C₂₄H₂₂CuN₄O₈ [P-1]; r2SCAN+rVV10; mean atoms-in-molecules (AIM) charge on N -1.34 e; mean atoms-in-molecules (AIM) charge on H 0.18 e; mean atoms-in-molecules (AIM) charge on Cu 1.16 e; mean atoms-in-molecules (AIM) charge on C 0.43 e; mean atoms-in-molecules (AIM) charge on O -1.25 e
Pb2Nb2O3(SeO3)4 [C2/c]; r2SCAN; mean atoms-in-molecules (AIM) charge on Pb 1.52 e; mean atoms-in-molecules (AIM) charge on Nb 2.89 e; mean atoms-in-molecules (AIM) charge on Se 2.10 e; mean atoms-in-molecules (AIM) charge on O -1.15 e
Ca3Pd3Au [Cmcm]; r2SCAN; mean atoms-in-molecules (AIM) charge on Ca 1.37 e; mean atoms-in-molecules (AIM) charge on Pd -1.08 e; mean atoms-in-molecules (AIM) charge on Au -0.88 e
C₅H₁₈N₂O₂₁Se₆V₃ [P1]; r2SCAN+U+rVV10; mean atoms-in-molecules (AIM) charge on N -1.10 e; mean atoms-in-molecules (AIM) charge on H 0.31 e; mean atoms-in-molecules (AIM) charge on V 2.12 e; mean atoms-in-molecules (AIM) charge on C 0.21 e; mean atoms-in-molecules (AIM) charge on O -1.11 e; mean atoms-in-molecules (AIM) charge on Se 2.10 e
NaKGe₂Br₆ [C2/c]; r2SCAN+rVV10; mean atoms-in-molecules (AIM) charge on K 0.86 e; mean atoms-in-molecules (AIM) charge on Na 0.89 e; mean atoms-in-molecules (AIM) charge on Ge 0.95 e; mean atoms-in-molecules (AIM) charge on Br -0.61 e
Zn2Ga6Sn [P4/mmm]; r2SCAN; mean atoms-in-molecules (AIM) charge on Zn -0.05 e; mean atoms-in-molecules (AIM) charge on Ga -0.01 e; mean atoms-in-molecules (AIM) charge on Sn 0.17 e
K₂SeI₆ [I4/m]; r2SCAN+rVV10; mean atoms-in-molecules (AIM) charge on K 0.86 e; mean atoms-in-molecules (AIM) charge on Se 0.36 e; mean atoms-in-molecules (AIM) charge on I -0.35 e
Pt₆Ca₂BP [Pmmn]; r2SCAN; mean atoms-in-molecules (AIM) charge on Ca 1.45 e; mean atoms-in-molecules (AIM) charge on Pt -0.55 e; mean atoms-in-molecules (AIM) charge on B 0.28 e; mean atoms-in-molecules (AIM) charge on P 0.10 e
WTi₃ [Cmcm]; r2SCAN; mean atoms-in-molecules (AIM) charge on Ti 0.74 e; mean atoms-in-molecules (AIM) charge on W -2.22 e
Au4Bi [Imma]; r2SCAN; mean atoms-in-molecules (AIM) charge on Au -0.19 e; mean atoms-in-molecules (AIM) charge on Bi 0.77 e
Ag₅LaSe₄ [Immm]; r2SCAN; mean atoms-in-molecules (AIM) charge on Ag 0.31 e; mean atoms-in-molecules (AIM) charge on La 1.82 e; mean atoms-in-molecules (AIM) charge on Se -0.85 e
titanium niobium phosphate [R3c]; r2SCAN; mean atoms-in-molecules (AIM) charge on Ti 2.50 e; mean atoms-in-molecules (AIM) charge on Nb 3.04 e; mean atoms-in-molecules (AIM) charge on P 3.92 e; mean atoms-in-molecules (AIM) charge on O -1.44 e
Al₄La₁₇Si₉N₃₃ [F-43m]; r2SCAN; mean atoms-in-molecules (AIM) charge on La 1.94 e; mean atoms-in-molecules (AIM) charge on Al 2.47 e; mean atoms-in-molecules (AIM) charge on Si 3.13 e; mean atoms-in-molecules (AIM) charge on N -2.15 e
TiV6Mo2 [C2/m]; r2SCAN; mean atoms-in-molecules (AIM) charge on Ti 0.98 e; mean atoms-in-molecules (AIM) charge on V 0.21 e; mean atoms-in-molecules (AIM) charge on Mo -1.13 e
Al₈BeMg₃O₁₆ [P6₃mc]; r2SCAN; mean atoms-in-molecules (AIM) charge on Mg 1.74 e; mean atoms-in-molecules (AIM) charge on Be 1.76 e; mean atoms-in-molecules (AIM) charge on Al 2.59 e; mean atoms-in-molecules (AIM) charge on O -1.73 e
normal spinel magnesium orthostannate; r2SCAN; mean atoms-in-molecules (AIM) charge on Mg 1.76 e; mean atoms-in-molecules (AIM) charge on Sn 2.40 e; mean atoms-in-molecules (AIM) charge on O -1.48 e
AuBaO₂ [P6₃/mmc]; r2SCAN; mean atoms-in-molecules (AIM) charge on Ba 1.62 e; mean atoms-in-molecules (AIM) charge on Au 0.49 e; mean atoms-in-molecules (AIM) charge on O -1.06 e
Fe₂As₃P [Pm]; r2SCAN; mean atoms-in-molecules (AIM) charge on Fe 0.32 e; mean atoms-in-molecules (AIM) charge on As -0.12 e; mean atoms-in-molecules (AIM) charge on P -0.26 e
Ir₁₂Fe₃Mn [P4/mmm]; r2SCAN; mean atoms-in-molecules (AIM) charge on Mn 1.03 e; mean atoms-in-molecules (AIM) charge on Fe 0.92 e; mean atoms-in-molecules (AIM) charge on Ir -0.32 e
ScBaSe₃ [C2/m]; r2SCAN+rVV10; mean atoms-in-molecules (AIM) charge on Ba 1.46 e; mean atoms-in-molecules (AIM) charge on Sc 1.78 e; mean atoms-in-molecules (AIM) charge on Se -1.08 e
Zn2(O2)F4 [Cm]; r2SCAN+rVV10; mean atoms-in-molecules (AIM) charge on Zn 1.51 e; mean atoms-in-molecules (AIM) charge on O 0.00 e; mean atoms-in-molecules (AIM) charge on F -0.75 e
Ag₂BaSiTeSe₃ [Cm]; r2SCAN+rVV10; mean atoms-in-molecules (AIM) charge on Ag 0.27 e; mean atoms-in-molecules (AIM) charge on Ba 1.48 e; mean atoms-in-molecules (AIM) charge on Si 1.96 e; mean atoms-in-molecules (AIM) charge on Te -0.70 e; mean atoms-in-molecules (AIM) charge on Se -1.09 e
C₃₂H₃₆Br₂N₄ [P-1]; r2SCAN+rVV10; mean atoms-in-molecules (AIM) charge on C 0.12 e; mean atoms-in-molecules (AIM) charge on H 0.05 e; mean atoms-in-molecules (AIM) charge on N -1.31 e; mean atoms-in-molecules (AIM) charge on Br -0.07 e
Ba₂AsS₃Cl [Pnma]; r2SCAN+rVV10; mean atoms-in-molecules (AIM) charge on Ba 1.53 e; mean atoms-in-molecules (AIM) charge on As 0.73 e; mean atoms-in-molecules (AIM) charge on S -0.99 e; mean atoms-in-molecules (AIM) charge on Cl -0.83 e
Zn₃PdSc₄ [P4/mmm]; r2SCAN; mean atoms-in-molecules (AIM) charge on Sc 1.49 e; mean atoms-in-molecules (AIM) charge on Pd -1.75 e; mean atoms-in-molecules (AIM) charge on Zn -1.40 e
CoLa₃Ca [Pm-3m]; r2SCAN; mean atoms-in-molecules (AIM) charge on Ca 0.56 e; mean atoms-in-molecules (AIM) charge on La 0.40 e; mean atoms-in-molecules (AIM) charge on Co -1.76 e
Sn₃Al₂Ca₃ [Pnma]; r2SCAN; mean atoms-in-molecules (AIM) charge on Ca 1.37 e; mean atoms-in-molecules (AIM) charge on Al 0.85 e; mean atoms-in-molecules (AIM) charge on Sn -1.93 e
AlZn₁₁Mg₁₇ [Cm]; r2SCAN; mean atoms-in-molecules (AIM) charge on Mg 1.40 e; mean atoms-in-molecules (AIM) charge on Zn -2.01 e; mean atoms-in-molecules (AIM) charge on Al -1.67 e
BiZn₃Ba₃ [P6₃/m]; r2SCAN; mean atoms-in-molecules (AIM) charge on Ba 1.17 e; mean atoms-in-molecules (AIM) charge on Zn -0.54 e; mean atoms-in-molecules (AIM) charge on Bi -1.89 e
C₁₆H₂₀AuN₄NaO₄S₆ [P-1]; r2SCAN+rVV10; mean atoms-in-molecules (AIM) charge on S 0.41 e
tribarium diarsenide [I-42d]; r2SCAN+rVV10; mean atoms-in-molecules (AIM) charge on Ba 1.24 e; mean atoms-in-molecules (AIM) charge on As -1.86 e
(NH4)2SO4 [Pnma]; r2SCAN+rVV10; mean atoms-in-molecules (AIM) charge on N -1.18 e; mean atoms-in-molecules (AIM) charge on H 0.51 e; mean atoms-in-molecules (AIM) charge on S 4.05 e; mean atoms-in-molecules (AIM) charge on O -1.43 e